r2SCAN ΔSCF on r2SCAN+rVV10 geometries predicts that a surface Ti atom (bonded to 3 N, and to 2 O of the adsorbate; 0.9 Å above the adsorbate-free surface's top heavy atom) beside intact adsorbed RuO4 on NH/TiN(111) (1 ML, bulk-continuation N sites) (θ = 1.08 nm⁻²) (remark: its lab check passed, but had no case like this; an idealized termination; a bond of the surface opens) has a core-level Ti 2p3/2 binding-energy shift (relative to the substrate's own line) of 1.01 eV, an initial-state part of the Ti 2p3/2 shift (relative to the substrate's own line) of 0.19 eV and a final-state (screening) part of the Ti 2p3/2 shift (relative to the substrate's own line) of 0.82 eV.